Computed values

compound	symmetry	system	method	remark	result
beta-Si3N4	P63/m	C on N's site next to a vacancy of N, on the N site with 3 Si neighbours at a mean 1.74 Å and the N site with 3 Si neighbours at a mean 1.74 Å, net spin 0 μB at charge -2 and 1 μB at charge -3	DD-r²SCAN + one-dimensional multiphonon theory with HSE06 coupling	the pair isn't bound at some charges; the repulsion is overstated; depends on where the coupling is taken; such values missed their lab check badly, and real capture can be far faster	direct nonradiative multiphonon electron capture cross section at T = 300 K, initial charge state -2 2.8e-22 cm²
NH2/NH3-terminated GaN(0001) (3:1, one ligand on every top Ga) after NH2-to-Br exchange at 8.6 sites/nm²	-	1.05 nm² supercell	r²SCAN+rVV10	a rebuilt layer, which a real surface needn't reach; the polar slab has an unscreened field	q_Ga from Bader analysis before modification, averaged over surface Ga that will bond to 1 added Br 1.68 e; average Bader charge on surface Ga atoms with 1 added Br, after surface modification 1.61 e; average initial length of the Ga–N back bonds left unbroken by the modification, for surface Ga atoms that bond to 1 added Br 1.940 Å; mean d(Ga–N) of intact back bonds, post-modification, surface Ga with 1 added Br 1.940 Å
4H-SiC	-	Ti–Cl complex (Ti(Si)–Cl(C)), 4H polytype, charge -1, spin 1, on the quasi-cubic site of C and the quasi-cubic site of Si, about Cs symmetry, nucleus: Si with 3 C at 1.82 to 1.84 Å and 1 Cl at 2.22 Å, 3.8 Å from the atom with the most spin, mean of 2 alike	HSE	the isotropic part lacks core polarization	weakest principal silicon-29 hyperfine coupling -14.8 MHz; ²⁹Si hyperfine parameter A2 (principal values ordered by magnitude) -14.9 MHz; ²⁹Si HF tensor principal value Aii (largest in magnitude) -19.6 MHz
amorphous multicomponent oxide with In, Ga and Zn cations in a mole ratio of 1:1:2	-	O atom (neighbours Ga at 1.84 Å (which has 4 O), Ga at 1.85 Å (4 O), Zn at 2.01 Å (4 O)), pristine, quenched model 7, 1 eV broadening, energies calibrated against the measured ZnO peak	LAK with a full core hole on r²SCAN geometries	such values missed their lab check; a learned potential made the glass	O K-edge absorption onset at a cross section of 0.25 Mb 532.38 eV; center of gravity of the O K-edge absorption from 528 to 548 eV 538.73 eV; X-ray absorption peak energy Ep (O K edge, 1st of 4 peaks) 534.6 eV; position of the 2nd of 4 oxygen K-edge absorption peaks 537.0 eV; O K-edge XANES peak position (peak 3 of 4) 544.5 eV; photon energy of the 4th of 4 absorption maxima at the oxygen K edge 546.8 eV
a Si dangling bond (backed by three C) near the interface of nitrided SiO2 on the polar faces of 4H-SiC	-	0.7 Å into the 4H-SiC from interface 1, the Si face, (0001), of 4H-SiC against nitrided SiO2, total charge 0, reaction: Si• + HCl → Si-Cl + H	RPBE + transition-state theory with a kT/h prefactor	one path at one site in one model; not checked against measurements	log10 of the ZPE-corrected forward rate constant in s⁻¹ at 125 °C 10.6; log10 of the ZPE-corrected forward rate constant in s⁻¹ at 400 °C 11.7; log10 of the backward rate constant in s⁻¹, including ZPE correction, at 125 °C 7.1; log10 of the backward rate constant in s⁻¹, including ZPE correction, at 400 °C 9.7
amorphous multicomponent oxide with In, Ga and Zn cations in a mole ratio of 2:2:1	-	O atom (neighbours Ga at 1.82 Å (which has 4 O), Ga at 2.06 Å (5 O), Zn at 2.06 Å (4 O), In at 2.25 Å (6 O)), pristine, quenched model 7, 1 eV broadening, energies calibrated against the measured ZnO peak	r²SCAN with a full core hole	not checked against measurements; a learned potential made the glass	X-ray absorption cross-section σ at O K-edge peak 1 of 4 1.17 Mb; σ_peak (O K-edge, 2nd of 4 peaks) 0.75 Mb; O K-edge XANES intensity at the top of peak 3 of 4 (as a cross section) 0.62 Mb; maximum cross-section of the 4th of 4 peaks in the O K-edge absorption spectrum 0.50 Mb
an adatom of K on free-standing monolayer 1T-SnSe2	-	-	HSE	a carrier spreads over the cell; such sites, shapes and spins missed their lab check	total magnetic moment (spin only) in charge state 0 1 Bohr magnetons; d_min(K–Se) in charge state 0 3.27 Å; height of the K atom above the outermost atomic plane (q = 0) 2.41 Å; net Bader charge of K in the 0 charge state 0.89 e
o-HfO2 (Pca21) with 6.25 cation % Sr filled layer by layer into adjacent cation planes stacked along [001] and compensating vacancies at 3.12% of the O positions	-	zero stress, Hf30Sr2O62 supercell, homogeneous switching with the polar and spacer layers exchanging roles	r²SCAN+rVV10	not checked against measurements	energy barrier for polarization reversal 97.9 meV per formula unit; energy difference between the reversed and initial states at fixed dopant positions 59.2 meV per formula unit; Psp (half the switching charge along c) 46.6 μC/cm²
aqueous cleavage of the Si-Si bond of SiH(OSiH3)(SiH3)-SiH3 (a cluster model of silicon's native oxide) by HF with H3O⁺	-	3 extra explicit H2O, [preassociated etchant] = 1 M, direct route, no adduct	r²SCAN-D4/SMD//B3LYP-D4	this method missed its lab check; the change with temperature is unreliable	log10 k (Eyring, per bond, k in s⁻¹, 80 °C, 1 M preassociated etchant) -7.7
a single Al adatom at an A step (with a square microfacet) of Mg(0001)	-	-	RPBE	the same calculation in r2SCAN+rVV10 missed its lab check on barriers; the adatom is metastable, as it's lower once it enters or rearranges the surface	migration barrier on the upper terrace, by hopping 0.070 eV; diffusion barrier for hopping along the lower step edge 0.462 eV; descent saddle-point energy for the hop mechanism, relative to the upper-edge adsorption site 0.324 eV; EES (hopping), descent saddle relative to terrace saddle 0.254 eV; step-descent barrier by exchange, from the upper step edge 0.091 eV; Ehrlich–Schwöbel barrier via atomic exchange (saddle-point energy at the step minus that on the terrace) 0.022 eV
α-quartz SiO2(0001) with 9.7 geminal silanols per nm², after adding 2.8 HF per nm²	-	one impact of a neutral 50 eV Ar atom, incident along the normal, on a line that passes 1.49 Å from H 2.4 Å above the top and 1.65 Å from O 1.6 Å above the top, slab at 0 K	RPBE on r²SCAN geometries	not checked against measurements; a longer run might end differently; one trajectory, not a mean	net reaction energy of the Ar impact, relaxed slab with Ar and all ejecta at rest, against the untouched slab and free projectile 2.31 eV
an N dangling bond (backed by three Ga) with added H near the interface of HfO2 on GaN(0001)	-	1.3 Å into the GaN from interface 2, the N face, (000-1), of GaN against HfO2	r²SCAN	one site in one model; this method missed its lab check	N–H bond length in charge state 0 1.017 Å; harmonic N-H stretch frequency at charge 0 3473 cm^-1; N-H stretch wavenumber with anharmonic correction, charge 0 3322 cm^-1; harmonic N–deuterium stretch wavenumber, q = 0 2538 cm^-1; anharmonically corrected N-D stretch wavenumber for charge state 0 2457 cm^-1
gaseous Mo(acac)3	-	name: tris(acetylacetonato)molybdenum	ωB97M-V//ωB97X-D3(BJ)	-	ΔE_relax (cation, neutral geometry → cation geometry) -0.68 eV
gas-phase abstraction Al(CH3CH(CH3)O)(CH3)2 + H → Al(CH3CH(CH3)O)(CH2)(CH3) + H2	-	-	ωB97X-D3(BJ)	-	doublet TS entropy relative to isolated reactants (T = 298 K, p = 1 bar) -100.7 J/(mol K); ZPE contribution to ΔH‡ relative to the separated reactants on the doublet surface -5.0 kJ mol⁻¹
amorphous In-Ga-Zn oxide (In:Ga:Zn = 4:1:1)	-	O atom (neighbours Ga at 1.89 Å (which has 4 O), Ga at 1.97 Å (4 O), Zn at 2.10 Å (4 O), In at 2.19 Å (5 O); 2.48 Å from the defect) at an O vacancy holding one H (charge -1; as H on metal; the missing O was bonded to 2 In, 1 Ga and 1 Zn; nearest metals Zn at 2.0 Å, In at 2.2 Å, In at 2.3 Å, Ga at 2.5 Å and Ga at 3.3 Å)	LAK on r²SCAN geometries	such values missed their lab check; a learned potential made the glass; it may ionize in a larger cell; metals trap two of the electrons, and in HSE06 such forms are almost never as stable as charge +1	electric quadrupole coupling constant C_Q of the O-17 nucleus 2.42 MHz; quadrupolar asymmetry parameter ηQ 0.51
InP	-	O–C complex (O(P)–C(P)), lowest-energy structure taken separately for each charge	r²SCAN	-	lowest eigenvalue of the elastic dipole tensor in charge state 0 (positive for lattice expansion) -17.2 eV; second-largest principal component of the elastic dipole tensor for charge state 0 (positive if the defect expands the lattice) -16.9 eV; largest eigenvalue of the defect force-dipole tensor at charge 0 (positive when the defect expands the lattice) -9.4 eV